First-principles data

CaBi(AsO₄)₂ (space group I4̄) by r2SCAN -> plasma energy ħω_p 1.60 eV, rms band velocity at the Fermi level 1.51 ×10⁵ m/s, resistivity–mean free path product (ρλ) 31.6 ×10⁻¹⁶ Ω m², lowest plasma frequency ω_p 0.97 eV, maximum plasma frequency 1.84 eV, ρλ product along the best axis 24.7 ×10⁻¹⁶ Ω m²